DFT results

| Crystal | System | Theory | Remark | Isotropic component of the ¹⁷O hyperfine tensor [MHz] | ¹⁷O hyperfine principal value (smallest in magnitude) [MHz] | Principal value of A(¹⁷O) with the second-largest magnitude [MHz] | Largest-magnitude principal component of the oxygen-17 hyperfine interaction [MHz] |
|---|---|---|---|---|---|---|---|
| amorphous phase of InGaZnO₄ (3 K/ps quench) | O atom (neighbours Ga at 1.80 Å (which has 3 O), In at 2.16 Å (5 O), In at 2.18 Å (6 O); 2.92 Å from the defect) at an O vacancy (charge +1; the missing O was bonded to 2 In and 1 Ga; nearest metals Ga at 1.7 Å, In at 1.9 Å, In at 2.4 Å, Zn at 3.2 Å and Zn at 3.3 Å) | HSE06 on r²SCAN geometries | not checked against measurements; a learned potential made the glass; this form is never the stable one in HSE06 | -35.9 | -23.3 | -24.0 | -60.4 |